Computed values

r2SCAN predicts that an O atom (bonded to 1 In and 2 Ga; to 1 In, 1 Ga and 2 Zn without the defect; 2.53 Å from the defect) at interstitial H (charge -1; as a hydroxyl; nearest metals Ga at 2.4 Å, In at 2.4 Å, Zn at 2.4 Å, In at 2.7 Å and Ga at 3.4 Å) in amorphous InGaZnO$_4$ quenched at 3 K/ps (remark: not checked against measurements; a learned potential made the glass; metals trap two of the electrons, and in HSE06 such forms are almost never as stable as charge +1; includes a lasting rearrangement of the glass; without the cell's charged background, about 0.2 eV higher per unit of positive charge; with the core hole its sign may differ) has an initial-state O 1s binding-energy shift (relative to its element's mean in the defect-free film) of -0.03 eV and an initial-state O 1s binding-energy shift (relative to the same atom without the defect) of -0.39 eV.

PBEsol on HSE06 geometries gives a pair made of substitutional Hf on the Si site and an O vacancy in alpha-quartz silicon(IV) oxide (space group P3$_2$21, trigonal) (charge -1, spin 1/2, about C1 symmetry, nucleus: Hf with 3 O at 1.96 to 1.97 Å and 1 Si at 2.62 Å, part of the defect and with the most spin) (remark: a lower, rearranged state exists) a net spin on the atom (in its Voronoi cell) of 0.488 electrons.

LAK on r²SCAN geometries predicts that a Zn atom (bonded to 4 O; 3.74 Å from the defect) at interstitial H (charge -1; as H on metal; nearest metals Zn at 1.7 Å, Ga at 1.7 Å, Zn at 2.9 Å, Zn at 3.0 Å and In at 3.3 Å) in amorphous 1:1:2 indium-gallium-zinc oxide (remark: such values missed their lab check; a learned potential made the glass; usually not the lowest form at this charge; includes a lasting rearrangement of the glass) has a quadrupole coupling C_Q of ⁶⁷Zn of -15.7 MHz.

HSE06 gives the [1-10] asymmetric tilt Σ3 (11-1)/(-1-15) GB of Si (diamond structure) (remark: from thin grains and few k-points, so it can be tenths of an eV off; a lower structure may exist) a theoretical band gap of 1.46 eV, a highest occupied level relative to the bulk valence band maximum of -0.14 eV and a lowest empty level relative to the bulk conduction band minimum of 0.19 eV.